{"formula": "WPt", "sg": "P4/mmm, No. 123", "case": "(101) slab, thickness t = 11.4 Å", "xc": "optB88-vdW", "theoretical electronic band gap [eV]": 0.0}
{"formula": "Mg2CdZnO4", "sg": "Cm", "case": "In substituting for Cd (site 2 of 2), 1 in 4", "xc": "DFT (r2SCAN)", "unit-cell edge length a [angstrom]": 20.32, "b [angstrom]": 3.093, "lattice constant c [angstrom]": 5.408, "doped-site bond distance d_avg, averaged over the 6 nearest neighbours [angstrom]": 2.206, "volume change per atom [%]": 1.154}
{"formula": "Pb3Se2Te", "sg": "Immm, No. 71", "case": "(100) slab, thickness t = 8.9 Å", "xc": "HSE06@PBE", "E_vac − E_CBM [eV]": 3.6}
{"formula": "TaNbO5", "sg": "P2_1/m, No. 11", "case": "(010) slab, thickness t = 9.6 Å", "xc": "DFT (PBE)", "VBM depth below vacuum [eV]": 6.1}
{"formula": "epsilon-GaSe", "case": "atomically thin sheet, layer count 2", "xc": "HSE06@PBE", "E_vac − E_CBM [eV]": 3.6, "experiment": "GaSe (phase not stated): electron affinity 3.35 eV"}
{"formula": "MgIn3", "sg": "Pm-3m, No. 221", "case": "Zn substituting for Mg (Zn(Mg)), substituted fraction x = 1/8", "xc": "PET-MAD-S 1.6 (machine-learned potential)", "ΔE_sub [eV]": 0.6}
{"formula": "CsNaPdI2Br4", "sg": "I-4m2, No. 119", "xc": "rev-vdW-DF2", "formation enthalpy [eV atom⁻¹]": -1.1}
{"formula": "Ga2Se3", "sg": "P6_122, No. 178", "case": "(0001) slab, thickness t = 6.4 Å", "xc": "HSE06@PBE", "VBM depth below vacuum [eV]": 6.2}